| formula | symmetry | system | theory | remark | highest optical phonon frequency at Γ [cm^-1] |
|---|---|---|---|---|---|
| Pb6Mg4Se4TeS5 | #6 | - | PET-MAD-S 1.6 (machine-learned potential) | without LO-TO splitting | 311 |
| Na2PbF2I4 | I4/mmm | - | SevenNet-l3i5 (machine-learned potential) | without LO-TO splitting | 361 |
| Pt3PdGe4 | #6 | - | PET-OMat-S (machine-learned potential) | without LO-TO splitting | 237 |
| Ti2TaNbNi2Al10 | I4/mmm | - | MACE-MPA-0 (machine-learned potential) | without LO-TO splitting | 365 |
| MgGe3S2Se2 | #166 | - | SevenNet-l3i5 (machine-learned potential) | without LO-TO splitting | 252 |
| Ni7Ag | #42 | - | PET-OMat-S (machine-learned potential) | without LO-TO splitting | 300 |
| Cu3Bi | #194 | - | PET-OMAD-S (machine-learned potential) | without LO-TO splitting | 217 |
| Zr5Au3 | P4/mmm | - | DFT-r2SCAN | without LO-TO splitting | 211 |
| NiCoPd3Al | P-6m2 | - | PET-OMat-S (machine-learned potential) | without LO-TO splitting | 284 |
| RbMgAgTe2 | I-4m2 | - | DFT-r2SCAN | without LO-TO splitting | 251 |
| LiLuPdGe | #216 | - | DFT-r2SCAN | without LO-TO splitting | 347 |
| Ta6CAs5 | #38 | - | PET-MAD-S 1.6 (machine-learned potential) | without LO-TO splitting | 558 |
| Sr2Rh2GeSi | P4mm | - | PET-OMat-S (machine-learned potential) | without LO-TO splitting | 338 |
| ZrTi5C4 | #156 | - | MACE-MPA-0 (machine-learned potential) | without LO-TO splitting | 630 |
| B4P3As | #38 | - | DFT-PBEsol | without LO-TO splitting | 790 |
| Au2Ag6P | Immm | - | PET-OMAD-S (machine-learned potential) | without LO-TO splitting | 168 |
| Ba2SnBi5 | #107 | - | DFT-PBEsol | without LO-TO splitting | 115 |
| GdPd2Ga3 | #191 | - | SevenNet-l3i5 (machine-learned potential) | without LO-TO splitting | 268 |
| NbRu8 | I4/mmm | - | PET-OMat-S (machine-learned potential) | without LO-TO splitting | 218 |
| HfTa | Pm-3m | -2.25% biaxial strain in the (001) plane, other dimensions held | DFT-r2SCAN | without LO-TO splitting | 152 |
| La2FeNiO6 | #148 | - | PET-OMat-S (machine-learned potential) | without LO-TO splitting | 593 |
| Hf6CN2 | #162 | - | SevenNet-0 (machine-learned potential) | without LO-TO splitting | 534 |
| Pt2AuAl | #123 | - | EAM (force field) | doubtful: it relaxed to a cell whose proportions differ from the given one's by over 8%; without LO-TO splitting | 281 |
| Na2ScH5 | #123 | - | DFT-PBEsol | without LO-TO splitting | 1945 |
| YSc4BN6 | #10 | - | PET-MAD-S 1.6 (machine-learned potential) | without LO-TO splitting | 704 |
| Hf6TlGaN | #216 | - | PET-OMat-S (machine-learned potential) | without LO-TO splitting | 477 |
| In2ScAl5N8 | #8 | - | DFT-PBEsol | without LO-TO splitting | 781 |
| Pt6Mn5Ru | #12 | - | DFT-PBEsol | not the ground state; without LO-TO splitting | 277 |
| Sc2Hf2Pd9Pt3 | Cm | - | PET-OMat-S (machine-learned potential) | without LO-TO splitting | 217 |
| MgSc2Fe | #123 | +2% biaxial strain in the (001) plane | DFT-HSE06 | without LO-TO splitting | 296 |
| CdTlSbS | #160 | - | BLYP | without LO-TO splitting | 204 |
| Rh8Au | #139 | - | SevenNet-l3i5 (machine-learned potential) | without LO-TO splitting | 187 |